Calculated properties

* SrCl2 (P63/mmc): HSE06+D3 calculated E$_{g}$ (direct) 5.040 eV; vs experiment: SrCl2 (Fm-3m): band gap = 7.5 eV
* MgGa2SiAs4 (Ama2): SG4 formation energy -0.20 eV/atom
* Ta$_{2}$IrO$_{6}$ (P$\bar{3}$m1, trigonal): HSE06 elastic stiffness coefficient c$_{33}$ 395.8 GPa, elastic stiffness coefficient c$_{44}$ 115.5 GPa, Poisson's ratio (Voigt–Reuss–Hill average) 0.323, longitudinal sound velocity v$_{l}$ (polycrystalline) 6.133 km s⁻¹, aggregate shear-wave velocity V$_{S}$ 3.136 km s⁻¹, Debye temperature from elastic constants 480.9 K
* VRhCoPd (Pmmm, orthorhombic): GGA-PBEsol (remark: doubtful) atomic volume 12.7 Å³ per atom
* Hf$_{4}$Fe$_{4}$Cu$_{2}$Rh$_{2}$AlIn$_{3}$ (Fmm2, orthorhombic): GGA-PBEsol atomic volume 15.1 Å³ per atom
* PbMgSSe (R3m, rhombohedral), at 6 GPa: HSE06 calculated bandgap 0.18 eV
* CaScAu$_{2}$Ge$_{2}$ (P$\bar{3}$m1, trigonal): MACE-MPA-0 (machine-learned potential) formation energy -0.69 eV/atom
* CoCl3 (R-3): HSE06 calculated bandgap 3.38 eV
* Mo$_{2}$Br$_{7}$Cl (Cm, monoclinic): rVV10 maximum site-projected spin moment 0.726 Bohr magnetons
* MgNb2Pt4Zn (R-3m): GGA-PBEsol atomic volume 15.8 Å³ per atom
* ReAl (Pm-3m): LAK atomic volume 14.3 Å³ per atom
* Cu3Sn4 (P-3m1): LDA electronic DOS in a window of about ±0.2 eV centered on the Fermi energy 0.354 states/eV per atom